Calculated properties

monoclinic HfO2 in P21/c, In on Hf's site next to Lu on Hf's site, charge -1, spin 1/2, about C1 symmetry, nucleus: O with 2 Hf at 2.00 to 2.09 Å and 1 Lu at 2.15 Å, 2.83 Å from the atom with the most spin
functional: PBEsol on HSE06 geometries
remark: this charge is never the stable one
isotropic part of the ¹⁷O hyperfine tensor: -4.60 MHz
anisotropic part b of the ¹⁷O hyperfine interaction (A∥ = a_iso + 2b): -7.31 MHz
oxygen-17 quadrupole coupling constant (QCC): 1.13 MHz
spin-up minus spin-down electron count in the atom's Voronoi cell: 0.046 electrons

6-layer MoS2 multilayer stacked AbA BcB CaC AbA BcB AbA from the bottom up, sites lettered from the bottom, anions in capitals
functional: rev-vdW-DF2
remark: not checked against measurements
separation of the closest atomic planes of layers 1 and 2 (numbered bottom to top): 3.016 Å
separation of the closest atomic planes of layers 2 and 3 (numbered bottom to top): 3.015 Å
separation of the closest atomic planes of layers 3 and 4 (numbered bottom to top): 3.015 Å
separation of the closest atomic planes of layers 4 and 5 (numbered bottom to top): 3.015 Å
separation of the closest atomic planes of layers 5 and 6 (numbered bottom to top): 3.016 Å

α-cristobalite SiO2(101) with a single-silanol density of 4.9 nm⁻², reaction O-H* + SnEt4 → O-SnEt3* + C2H6 (first ligand exchange), 1.63 nm² cell
functional: HSE06-D3(BJ)//r2SCAN+rVV10 with a ωB97M-V cluster correction
remark: not checked against measurements
adsorption energy E_ads of the reactant (negative = exothermic): -0.75 eV
overall reaction energy ΔE (isolated reactants → isolated products): -1.50 eV
net energy change for adsorption plus surface reaction, starting from separated reactants and excluding product desorption: -1.82 eV
desorption energy E_des of the gaseous product: 0.32 eV

gas-phase conversion of Ga(CH3)2F to Ga(CH3)F2 via protonolysis by HF with release of CH4
functional: transition-state theory with Eckart tunneling on CCSD(T)//ωB97X-D3(BJ)
remark: the same calculation in ωB97M-V missed its lab check on rates; its basis overbinds saddles with such heavy atoms, so the barrier is probably too low
log10 of the high-pressure-limit rate constant (cm³ molecule⁻¹ s⁻¹) at 100 °C: -18.3
log10 of the high-pressure-limit rate constant (cm³ molecule⁻¹ s⁻¹) at 200 °C: -17.2
log10 of the high-pressure-limit rate constant (cm³ molecule⁻¹ s⁻¹) at 300 °C: -16.4
log10 of the high-pressure-limit rate constant (cm³ molecule⁻¹ s⁻¹) at 400 °C: -15.9

OH-terminated bixbyite In2O3(111) with a bridging OH density of 3.4 nm⁻², surface O atom (bonded to H and In, and to In of the adsorbate; accepting an H bond from O, donating an H bond to O; 0.9 Å above the adsorbate-free surface's top heavy atom) beside the adsorbed product of the step O-InMe2* + O3 → O-InMe(CH2-OOOH)* (earlier: InMe3 binds at O-H and loses Me as CH4), coverage 0.56 per nm²
functional: r2SCAN ΔSCF on r2SCAN+rVV10 geometries
remark: its lab check passed, but had no case like this; the product may have lower forms
EB(O 1s) (adsorbate-free surface E_vac = 0, calibrated to one experimental line): 536.01 eV
XPS chemical shift of O 1s from the substrate component: 2.14 eV
initial-state contribution to the substrate-referenced oxygen 1s binding-energy shift: 1.02 eV
O 1s core-level shift from the substrate line (final-state part only): 1.12 eV

reaction RuCl4* + Si* → RuCl3* + SiCl* on Ru/Si-terminated CsCl-type RuSi(110) precovered with 14.4 Si per nm², 0.97 nm² cell
functional: r2SCAN+rVV10//rev-vdW-DF2
remark: the same calculation in rev-vdW-DF2 missed its lab check on clean surfaces' barriers; the surface itself rearranges; an adsorbed state may be short-lived; only an estimate, as no saddle converged
activation energy relative to the separately adsorbed reactants: 2.72 eV

ZrO2 + 6.25 at.% Ba + 6.25 at.% W (cation basis), orthorhombic Pbca, antipolar, stress-free, one quasi-random Zr28Ba2W2O64 cell
functional: r2SCAN+rVV10
Ba effective coordination number: 7.1
mean bond length at Ba sites: 2.512 Å
Zr effective coordination number: 6.6
mean bond length at Zr sites: 2.149 Å
W effective coordination number: 6.5
mean bond length at W sites: 1.981 Å

H3PO4-assisted hydrolysis of the Si–O bond in Si(OH)3-OSn(OH)3 (tin silicate cluster model) in aqueous solution, 3 further explicit waters, etchant at 1 mol/L, associative path
functional: ωB97M-V/SMD//B3LYP-D4
remark: this method missed its lab check; includes the metal's uptake of water; the metal may hold too few waters; forms with a further bridge, which can be much lower, were left out
ΔGRC relative to isolated reactants (T = 25 °C): -50.7 kJ mol⁻¹
free energy of intermediate 1 (adduct) at 25 °C with respect to the separated reactants: 5.6 kJ mol⁻¹